Computed values

With r²SCAN, we obtain for an O atom (neighbours Ga at 1.88 Å (which has 4 O), Zn at 2.00 Å (4 O), Zn at 2.13 Å (4 O), In at 2.26 Å (4 O); 3.31 Å from the defect) at an O vacancy (charge +1; the missing O was bonded to 2 In and 1 Ga; nearest metals In at 1.9 Å, In at 2.2 Å, Ga at 2.9 Å, Ga at 3.2 Å and Zn at 3.2 Å) in amorphous InGaZnO4 of low density (5.53 g/cm³) (remark: not checked against measurements; a learned potential made the glass; this form is never the stable one in HSE06) an isotropic ¹⁷O hyperfine coupling of -48.2 MHz, a principal ¹⁷O hyperfine value (smallest in size) of -36.3 MHz, a principal ¹⁷O hyperfine value (middle in size) of -36.4 MHz and a principal ¹⁷O hyperfine value (largest in size) of -72.1 MHz.

With r²SCAN, we obtain for an O atom (neighbours Ga at 1.88 Å (which has 4 O), Ga at 1.91 Å (5 O), Ga at 2.01 Å (5 O); 2.56 Å from the defect) at an O vacancy (charge +1; the missing O was bonded to 3 Ga; nearest metals Ga at 1.7 Å, Ga at 2.0 Å, Ga at 2.8 Å, Ga at 3.1 Å and Ga at 3.4 Å) in Ga2O3 with an amorphous structure (remark: not checked against measurements; a learned potential made the glass; it may ionize in a larger cell; this form is never the stable one in HSE06) an isotropic ¹⁷O hyperfine coupling of -202 MHz, a principal ¹⁷O hyperfine value (smallest in size) of -190 MHz, a principal ¹⁷O hyperfine value (middle in size) of -191 MHz and a principal ¹⁷O hyperfine value (largest in size) of -223 MHz.

Calculations on an O atom (neighbours Zn at 2.05 Å (which has 5 O), Zn at 2.21 Å (4 O), In at 2.23 Å (6 O), In at 2.37 Å (6 O); 2.5 Å from the defect) at interstitial H (charge 0; as H on metal; nearest metals Zn at 1.7 Å, In at 2.2 Å, Zn at 2.6 Å, Ga at 3.0 Å and Ga at 3.2 Å) in In-Ga-Zn oxide (amorphous, 5:1:3 metal atomic ratio) with LAK on r²SCAN geometries (remark: a learned potential made the glass; the structure isn't a minimum in HSE06; this form is never the stable one in HSE06) yield an isotropic ¹⁷O hyperfine coupling of -41.5 MHz, a principal ¹⁷O hyperfine value (smallest in size) of -17.6 MHz, a principal ¹⁷O hyperfine value (middle in size) of -18.3 MHz and a principal ¹⁷O hyperfine value (largest in size) of -88.6 MHz.

Calculations on an O atom (neighbours Ga at 1.92 Å (which has 3 O), Zn at 1.95 Å (4 O), In at 2.06 Å (4 O), In at 2.31 Å (5 O); 2.47 Å from the defect) at an O vacancy (charge +1; the missing O was bonded to 2 In, 1 Ga and 1 Zn; nearest metals Ga at 1.6 Å, In at 2.2 Å, In at 2.3 Å, Zn at 2.6 Å and Ga at 3.2 Å) in In-Ga-Zn oxide (amorphous, 3:1:1 metal atomic ratio) with HSE06 on r²SCAN geometries (remark: not checked against measurements; a learned potential made the glass; the structure isn't a minimum in HSE06; it may ionize in a larger cell; this form is never the stable one in HSE06) yield an isotropic ¹⁷O hyperfine coupling of -85.0 MHz, a principal ¹⁷O hyperfine value (smallest in size) of -72.0 MHz, a principal ¹⁷O hyperfine value (middle in size) of -72.0 MHz and a principal ¹⁷O hyperfine value (largest in size) of -110 MHz.

Calculations on an O atom (neighbours Zn at 2.00 Å (which has 4 O), Zn at 2.05 Å (4 O), In at 2.11 Å (5 O), In at 2.20 Å (5 O); 2.52 Å from the defect) at interstitial H (charge 0; as H on metal; nearest metals Zn at 1.9 Å, In at 2.1 Å, In at 2.4 Å, Zn at 2.8 Å and In at 3.3 Å) in In-Ga-Zn oxide (amorphous, 3:1:2 metal atomic ratio) with r²SCAN (remark: a learned potential made the glass; the structure isn't a minimum in HSE06; this form is never the stable one in HSE06) yield an isotropic ¹⁷O hyperfine coupling of -25.4 MHz, a principal ¹⁷O hyperfine value (smallest in size) of -7.2 MHz, a principal ¹⁷O hyperfine value (middle in size) of -7.7 MHz and a principal ¹⁷O hyperfine value (largest in size) of -61.4 MHz.

Calculations on an O atom (neighbours Ga at 1.89 Å (which has 4 O), Ga at 1.95 Å (4 O), Ga at 2.11 Å (4 O), In at 2.38 Å (6 O); 2.81 Å from the defect) at an O vacancy (charge +1; the missing O was bonded to 2 In and 1 Ga; nearest metals Ga at 1.9 Å, In at 2.7 Å, Ga at 3.0 Å, Ga at 3.2 Å and In at 3.2 Å) in amorphous ternary oxide containing indium and gallium in a mole ratio of 1 to 2 with r²SCAN (remark: not checked against measurements; a learned potential made the glass; it may ionize in a larger cell; this form is never the stable one in HSE06) yield an isotropic ¹⁷O hyperfine coupling of -88.0 MHz, a principal ¹⁷O hyperfine value (smallest in size) of -77.0 MHz, a principal ¹⁷O hyperfine value (middle in size) of -77.0 MHz and a principal ¹⁷O hyperfine value (largest in size) of -110 MHz.

Calculations on an O atom (neighbours Zn at 1.95 Å (which has 4 O), Zn at 1.97 Å (4 O), In at 2.10 Å (6 O), In at 2.38 Å (6 O); 2.36 Å from the defect) at interstitial H (charge 0; as H on metal; nearest metals Zn at 1.7 Å, Zn at 1.8 Å, In at 3.0 Å, In at 3.1 Å and Zn at 3.2 Å) in amorphous ternary oxide containing indium and zinc in a mole ratio of 1 to 1 with LAK on r²SCAN geometries (remark: a learned potential made the glass; the structure isn't a minimum in HSE06; this form is never the stable one in HSE06) yield an isotropic ¹⁷O hyperfine coupling of -41.7 MHz, a principal ¹⁷O hyperfine value (smallest in size) of -19.1 MHz, a principal ¹⁷O hyperfine value (middle in size) of -19.4 MHz and a principal ¹⁷O hyperfine value (largest in size) of -86.8 MHz.

With HSE06 on r²SCAN geometries, we obtain for an O atom (neighbours Ga at 1.91 Å (which has 3 O), Zn at 1.95 Å (4 O), In at 2.37 Å (5 O), In at 2.38 Å (5 O); 2.19 Å from the defect) at an O vacancy (charge +1; the missing O was bonded to 2 In and 2 Ga; nearest metals Ga at 1.8 Å, Ga at 2.1 Å, In at 2.2 Å, In at 2.5 Å and Zn at 3.3 Å) in In-Ga-Zn oxide (amorphous, 2:3:1 metal atomic ratio) (remark: not checked against measurements; a learned potential made the glass; this form is never the stable one in HSE06) an isotropic ¹⁷O hyperfine coupling of -106 MHz, a principal ¹⁷O hyperfine value (smallest in size) of -92.0 MHz, a principal ¹⁷O hyperfine value (middle in size) of -92.0 MHz and a principal ¹⁷O hyperfine value (largest in size) of -134 MHz.

Calculations on an O atom (neighbours Zn at 1.93 Å (which has 4 O), Zn at 2.00 Å (4 O), Zn at 2.02 Å (4 O), In at 2.33 Å (6 O); 3.11 Å from the defect) at an O vacancy (charge +1; the missing O was bonded to 2 In and 2 Zn; nearest metals In at 1.8 Å, Zn at 2.3 Å, Zn at 2.6 Å, In at 2.6 Å and Zn at 3.3 Å) in amorphous In-Zn oxide (In:Zn = 2:1) with LAK on r²SCAN geometries (remark: not checked against measurements; a learned potential made the glass; it may ionize in a larger cell; this form is never the stable one in HSE06) yield an isotropic ¹⁷O hyperfine coupling of -57.8 MHz, a principal ¹⁷O hyperfine value (smallest in size) of -42.0 MHz, a principal ¹⁷O hyperfine value (middle in size) of -42.0 MHz and a principal ¹⁷O hyperfine value (largest in size) of -89.5 MHz.

With LAK on r²SCAN geometries, we obtain for an O atom (neighbours Zn at 1.95 Å (which has 4 O), Zn at 1.98 Å (4 O), Zn at 2.02 Å (4 O), In at 2.27 Å (4 O); 2.96 Å from the defect) at an O vacancy (charge +1; the missing O was bonded to 2 In and 1 Zn; nearest metals Zn at 1.8 Å, In at 2.2 Å, In at 2.3 Å, Zn at 3.2 Å and Zn at 3.3 Å) in amorphous In-Zn oxide (In:Zn = 1:3) (remark: not checked against measurements; a learned potential made the glass; it may ionize in a larger cell; this form is never the stable one in HSE06) an isotropic ¹⁷O hyperfine coupling of -64.9 MHz, a principal ¹⁷O hyperfine value (smallest in size) of -53.6 MHz, a principal ¹⁷O hyperfine value (middle in size) of -54.1 MHz and a principal ¹⁷O hyperfine value (largest in size) of -87.1 MHz.

Calculations on an O atom (neighbours Ga at 1.85 Å (which has 3 O), Zn at 2.13 Å (5 O), Zn at 2.14 Å (5 O), In at 2.26 Å (5 O); 2.87 Å from the defect) at an O vacancy (charge +1; the missing O was bonded to 2 In, 1 Ga and 1 Zn; nearest metals Ga at 1.8 Å, Zn at 1.9 Å, In at 2.7 Å, In at 2.7 Å and Zn at 3.3 Å) in In-Ga-Zn oxide (amorphous, 2:1:2 metal atomic ratio) with LAK on r²SCAN geometries (remark: not checked against measurements; a learned potential made the glass; this form is never the stable one in HSE06) yield an isotropic ¹⁷O hyperfine coupling of -32.0 MHz, a principal ¹⁷O hyperfine value (smallest in size) of -22.8 MHz, a principal ¹⁷O hyperfine value (middle in size) of -23.5 MHz and a principal ¹⁷O hyperfine value (largest in size) of -49.6 MHz.

Calculations on an O atom (neighbours Ga at 1.83 Å (which has 3 O), Ga at 1.87 Å (4 O), Zn at 2.02 Å (4 O); 3.07 Å from the defect) at an O vacancy (charge +1; the missing O was bonded to 3 Ga; nearest metals Ga at 1.7 Å, Ga at 1.9 Å, Ga at 2.6 Å, Ga at 3.4 Å and Zn at 3.4 Å) in In-Ga-Zn oxide (amorphous, 1:2:1 metal atomic ratio) with LAK on r²SCAN geometries (remark: not checked against measurements; a learned potential made the glass; this form is never the stable one in HSE06) yield an isotropic ¹⁷O hyperfine coupling of -34.2 MHz, a principal ¹⁷O hyperfine value (smallest in size) of -19.8 MHz, a principal ¹⁷O hyperfine value (middle in size) of -20.1 MHz and a principal ¹⁷O hyperfine value (largest in size) of -62.6 MHz.

Calculations on an O atom (neighbours Zn at 1.90 Å (which has 4 O), Zn at 2.05 Å (5 O), In at 2.11 Å (5 O); 2.38 Å from the defect) at interstitial H (charge 0; as H on metal; nearest metals Zn at 1.8 Å, Zn at 1.8 Å, Ga at 3.1 Å, In at 3.1 Å and Zn at 3.2 Å) in In-Ga-Zn oxide (amorphous, 1:1:4 metal atomic ratio) with HSE06 on r²SCAN geometries (remark: a learned potential made the glass; the structure isn't a minimum in HSE06; this form is never the stable one in HSE06) yield an isotropic ¹⁷O hyperfine coupling of -35.0 MHz, a principal ¹⁷O hyperfine value (smallest in size) of -2.0 MHz, a principal ¹⁷O hyperfine value (middle in size) of -3.0 MHz and a principal ¹⁷O hyperfine value (largest in size) of -100 MHz.

Calculations on an O atom (neighbours Ga at 1.84 Å (which has 4 O), Zn at 1.86 Å (3 O), Zn at 1.95 Å (4 O); 3.68 Å from the defect) at an O vacancy holding one H (charge 0; as H on metal; the missing O was bonded to 1 In, 1 Ga and 2 Zn; nearest metals Ga at 1.8 Å, Zn at 2.3 Å, In at 2.5 Å, Zn at 2.5 Å and Ga at 3.4 Å) in In-Ga-Zn oxide (amorphous, 1:1:2 metal atomic ratio) with HSE06 on r²SCAN geometries (remark: not checked against measurements; a learned potential made the glass; this form is never the stable one in HSE06) yield an isotropic ¹⁷O hyperfine coupling of -37.4 MHz, a principal ¹⁷O hyperfine value (smallest in size) of -23.4 MHz, a principal ¹⁷O hyperfine value (middle in size) of -23.6 MHz and a principal ¹⁷O hyperfine value (largest in size) of -65.2 MHz.

With LAK on r²SCAN geometries, we obtain for an O atom (neighbours Ga at 1.84 Å (which has 4 O), Ga at 1.86 Å (3 O), Zn at 1.94 Å (4 O); 3.36 Å from the defect) at an O vacancy holding one H (charge 0; as H on metal; the missing O was bonded to 3 Ga; nearest metals Ga at 1.7 Å, Ga at 2.2 Å, Ga at 2.3 Å, Zn at 3.2 Å and Ga at 3.5 Å) in amorphous Ga-Zn oxide (Ga:Zn = 5:1) (remark: not checked against measurements; a learned potential made the glass; this form is never the stable one in HSE06) an isotropic ¹⁷O hyperfine coupling of -74.0 MHz, a principal ¹⁷O hyperfine value (smallest in size) of -63.7 MHz, a principal ¹⁷O hyperfine value (middle in size) of -63.9 MHz and a principal ¹⁷O hyperfine value (largest in size) of -94.3 MHz.

With HSE06 on r²SCAN geometries, we obtain for an O atom (neighbours Zn at 1.98 Å (which has 4 O), In at 2.11 Å (6 O), In at 2.11 Å (6 O), In at 2.54 Å (7 O); 2.55 Å from the defect) at interstitial H (charge 0; as H on metal; nearest metals Zn at 1.7 Å, Zn at 2.3 Å, Ga at 2.9 Å, Ga at 3.2 Å and Ga at 3.3 Å) in amorphous In-Ga-Zn oxide (In:Ga:Zn = 3:2:1) (remark: a learned potential made the glass; the structure isn't a minimum in HSE06; this form is never the stable one in HSE06) an isotropic ¹⁷O hyperfine coupling of -48.9 MHz, a principal ¹⁷O hyperfine value (smallest in size) of -31.2 MHz, a principal ¹⁷O hyperfine value (middle in size) of -31.4 MHz and a principal ¹⁷O hyperfine value (largest in size) of -84.3 MHz.

Calculations on an O atom (neighbours Zn at 1.97 Å (which has 4 O), In at 2.16 Å (5 O), In at 2.21 Å (4 O), In at 2.29 Å (6 O); 2.87 Å from the defect) at an O vacancy (charge +1; the missing O was bonded to 3 In and 2 Zn; nearest metals In at 2.4 Å, Zn at 2.4 Å, In at 2.5 Å, Zn at 2.5 Å and In at 2.6 Å) in In-Ga-Zn oxide (amorphous, 4:1:1 metal atomic ratio) with LAK on r²SCAN geometries (remark: not checked against measurements; a learned potential made the glass; it may ionize in a larger cell; this form is never the stable one in HSE06) yield an isotropic ¹⁷O hyperfine coupling of -73.1 MHz, a principal ¹⁷O hyperfine value (smallest in size) of -62.4 MHz, a principal ¹⁷O hyperfine value (middle in size) of -62.9 MHz and a principal ¹⁷O hyperfine value (largest in size) of -94.1 MHz.

Calculations on an O atom (neighbours Zn at 1.94 Å (which has 4 O), Zn at 2.14 Å (5 O), In at 2.16 Å (6 O), In at 2.17 Å (4 O); 3.04 Å from the defect) at an O vacancy (charge +1; the missing O was bonded to 4 In; nearest metals In at 1.9 Å, In at 2.1 Å, In at 2.4 Å, In at 2.9 Å and In at 3.7 Å) in amorphous ternary oxide containing indium and zinc in a mole ratio of 5 to 1 with r²SCAN (remark: not checked against measurements; a learned potential made the glass; it may ionize in a larger cell; this form is never the stable one in HSE06) yield an isotropic ¹⁷O hyperfine coupling of -44.1 MHz, a principal ¹⁷O hyperfine value (smallest in size) of -34.2 MHz, a principal ¹⁷O hyperfine value (middle in size) of -34.4 MHz and a principal ¹⁷O hyperfine value (largest in size) of -63.9 MHz.

Calculations on an O atom (neighbours Ga at 1.94 Å (which has 5 O), Ga at 1.97 Å (4 O), Ga at 2.13 Å (5 O), Zn at 2.28 Å (4 O); 1.9 Å from the defect) at an O vacancy (charge +1; the missing O was bonded to 1 Ga and 3 Zn; nearest metals Zn at 1.9 Å, Zn at 2.0 Å, Zn at 2.1 Å, Ga at 2.1 Å and Ga at 3.2 Å) in amorphous ternary oxide containing gallium and zinc in a mole ratio of 1 to 1 with r²SCAN (remark: not checked against measurements; a learned potential made the glass; this form is never the stable one in HSE06) yield an isotropic ¹⁷O hyperfine coupling of -84.0 MHz, a principal ¹⁷O hyperfine value (smallest in size) of -74.0 MHz, a principal ¹⁷O hyperfine value (middle in size) of -75.0 MHz and a principal ¹⁷O hyperfine value (largest in size) of -104 MHz.

With HSE06 on r²SCAN geometries, we obtain for an O atom (neighbours Ga at 1.90 Å (which has 4 O), In at 2.09 Å (5 O), Ga at 2.15 Å (4 O), In at 2.48 Å (6 O); 2.28 Å from the defect) at an O vacancy (charge +1; the missing O was bonded to 2 In and 2 Ga; nearest metals Ga at 1.8 Å, Ga at 1.9 Å, In at 2.6 Å, In at 2.9 Å and Ga at 3.4 Å) in amorphous ternary oxide containing indium and gallium in a mole ratio of 2 to 1 (remark: not checked against measurements; a learned potential made the glass; this form is never the stable one in HSE06) an isotropic ¹⁷O hyperfine coupling of -52.3 MHz, a principal ¹⁷O hyperfine value (smallest in size) of -41.1 MHz, a principal ¹⁷O hyperfine value (middle in size) of -41.3 MHz and a principal ¹⁷O hyperfine value (largest in size) of -74.6 MHz.

With r²SCAN, we obtain for an O atom (neighbours Zn at 1.97 Å (which has 4 O), In at 2.05 Å (4 O), In at 2.06 Å (5 O); 2.92 Å from the defect) at an O vacancy holding one H (charge 0; as H on metal; the missing O was bonded to 2 In and 1 Zn; nearest metals Zn at 1.8 Å, In at 2.1 Å, In at 2.3 Å, In at 3.4 Å and Zn at 3.4 Å) in In-Ga-Zn oxide (amorphous, 2:1:3 metal atomic ratio) (remark: not checked against measurements; a learned potential made the glass; it may ionize in a larger cell; this form is never the stable one in HSE06) an isotropic ¹⁷O hyperfine coupling of -35.0 MHz, a principal ¹⁷O hyperfine value (smallest in size) of -22.4 MHz, a principal ¹⁷O hyperfine value (middle in size) of -23.0 MHz and a principal ¹⁷O hyperfine value (largest in size) of -59.7 MHz.

With r²SCAN, we obtain for an O atom (neighbours Ga at 1.89 Å (which has 5 O), Ga at 1.90 Å (3 O), In at 2.16 Å (6 O), Zn at 2.32 Å (5 O); 3.0 Å from the defect) at an O vacancy holding one H (charge 0; as H on metal; the missing O was bonded to 1 Ga and 2 Zn; nearest metals Ga at 1.7 Å, Zn at 1.8 Å, Zn at 2.2 Å, Zn at 2.6 Å and Ga at 3.2 Å) in amorphous In-Ga-Zn oxide (In:Ga:Zn = 1:3:6) (remark: not checked against measurements; a learned potential made the glass; this form is never the stable one in HSE06) an isotropic ¹⁷O hyperfine coupling of -39.9 MHz, a principal ¹⁷O hyperfine value (smallest in size) of -33.1 MHz, a principal ¹⁷O hyperfine value (middle in size) of -33.2 MHz and a principal ¹⁷O hyperfine value (largest in size) of -53.4 MHz.

Calculations on an O atom (neighbours Ga at 1.84 Å (which has 4 O), Ga at 1.86 Å (4 O), In at 2.39 Å (4 O); 4.26 Å from the defect) at an O vacancy holding one H (charge 0; as H on metal; the missing O was bonded to 3 Ga; nearest metals Ga at 1.8 Å, Ga at 1.8 Å, Ga at 2.4 Å, Ga at 3.4 Å and Ga at 3.5 Å) in amorphous ternary oxide containing indium and gallium in a mole ratio of 1 to 5 with HSE06 on r²SCAN geometries (remark: not checked against measurements; a learned potential made the glass; this form is never the stable one in HSE06) yield an isotropic ¹⁷O hyperfine coupling of -96.0 MHz, a principal ¹⁷O hyperfine value (smallest in size) of -86.0 MHz, a principal ¹⁷O hyperfine value (middle in size) of -86.0 MHz and a principal ¹⁷O hyperfine value (largest in size) of -117 MHz.

Calculations on an O atom (neighbours Ga at 1.82 Å (which has 3 O), Ga at 1.83 Å (4 O); 2.67 Å from the defect) at an O vacancy (charge +1; the missing O was bonded to 2 Ga and 1 Zn; nearest metals Ga at 1.6 Å, Ga at 1.9 Å, Zn at 2.1 Å, Zn at 3.8 Å and Ga at 3.8 Å) in In-Ga-Zn oxide (amorphous, 1:3:2 metal atomic ratio) with HSE06 on r²SCAN geometries (remark: not checked against measurements; a learned potential made the glass; this form is never the stable one in HSE06) yield an isotropic ¹⁷O hyperfine coupling of -43.4 MHz, a principal ¹⁷O hyperfine value (smallest in size) of -28.2 MHz, a principal ¹⁷O hyperfine value (middle in size) of -28.7 MHz and a principal ¹⁷O hyperfine value (largest in size) of -73.5 MHz.